According to HSE06 (relaxed in HSE06), H_i in a-In-Al-Zn-O (In:Al:Zn = 3:1:2) (N = 154 atoms, sample 6, EF − E_CBM = 0, with respect to ½H2) (remark: a learned potential made the glass; not checked against measurements; includes a lasting rearrangement of the glass) has an E_form at the most stable site (OH beside 2 trapped e⁻, q = -1) of -0.05 eV. According to DD-PBE0, H_i in a-In-Sn-Zn-O (In:Sn:Zn = 4:1:1) (N = 150 atoms, sample 1, EF − E_CBM = 0, with respect to ½H2) (remark: a learned potential made the glass; not checked against measurements; includes a lasting rearrangement of the glass) has an E_form at the most stable site (OH beside 2 trapped e⁻, q = -1) of -0.04 eV. At the HISS level, interstitial H in amorphous SnO2 (156-atom sample no. 2, Fermi level at the conduction band minimum, against ½H2) (remark: a learned potential made the glass; not checked against measurements) shows a lowest defect formation energy over all sites, charge state +1 of -1.74 eV and an E_form at the most stable site (q = -1, hydride only for q = -1) of 0.20 eV. At the DFT-r2SCAN level, H interstitial in amorphous Sn-Zn-O (Sn:Zn = 1:1) (N = 155 atoms, sample 3, EF − E_CBM = 0, with respect to ½H2) (remark: a learned potential made the glass; not checked against measurements; includes a lasting rearrangement of the glass) shows an E_form at the most stable site (OH beside 2 trapped e⁻, q = -1) of -0.17 eV. At the HISS level, hydrogen interstitial (H_i) in a-InGaZnO4 quenched at a rate of 3 K/ps (N = 168 atoms, sample 1, EF − E_CBM = 0, with respect to ½H2) (remark: a learned potential made the glass; not checked against measurements; includes a lasting rearrangement of the glass) shows an E_form at the most stable site (OH beside 2 trapped e⁻, q = -1) of -0.10 eV. At the HISS level, H interstitial in amorphous In-Hf-O (In:Hf = 5:1) (mean over samples, Fermi level at the conduction band minimum, against ½H2) (remark: a learned potential made the glass; not checked against measurements) shows a lowest defect formation energy over all sites, charge state +1 of -0.84 eV and an E_form at the most stable site (q = -1, hydride only for q = -1) of 0.39 eV.